Calculated properties

[r2SCAN] KSr2Ir6Si2As4 [I4/mmm]: mean surface energy of the equilibrium shape = 0.64 J/m², share of the equilibrium shape on its main form of face = 54 %, flatness of the equilibrium shape = 2.96, elongation of the equilibrium shape = 1, sphericity of the equilibrium shape = 0.77, formation energy of a 5 nm particle = -0.574 eV per atom
[r2SCAN] orthorhombic BBaNaP2 [Fmmm]: net magnetic moment = 0.00 μB/atom
[r2SCAN] monoclinic B5CdO10Tl [P21/c]: bulk modulus = 119 GPa
[r2SCAN] rhombohedral GeSi3(10-10) surface [R-3m]: surface energy = 1.51 J/m2
[r2SCAN] orthorhombic AgCaGe(1 0 1) surface [Pnma] (remark: on (101), N next to Ca, H to Ca and Ge): barrier to splitting gaseous NH3 in r2SCAN = 0.29 eV, barrier to splitting adsorbed NH3 in r2SCAN = 1.13 eV, transition-state energy for splitting NH3 in r2SCAN = 0.29 eV
[r2SCAN] rhombohedral Ge7Ni18Si2(10-11) surface [R3m], spin-paired calculation: surface energy = 1.57 J/m2
[r2SCAN] Ho3CuSiSe7 [P63], (10-10) surface: surface energy = 0.56 J/m2
[r2SCAN] tetragonal NaOs6Si6Sr2Y2 [I4/mmm]: shear modulus = 43 GPa, Young's modulus = 102 GPa
[r2SCAN+rVV10] orthorhombic AgCsS3Zr [Cmcm]: bulk modulus = 43 GPa
[r2SCAN] Sr2ZnSnN2 [P4mm]: density = 5.51 g/cm³, energy above competing phases = 43 meV/atom, cohesive energy = 3.58 eV/atom, states at Fermi level = 0.18 per eV per atom
[HSEsol] La2SnO [C2/c]: volume = 27.4 Å³/atom
[PBEsol] rhombohedral C2TaV [R-3m]: bulk modulus = 328 GPa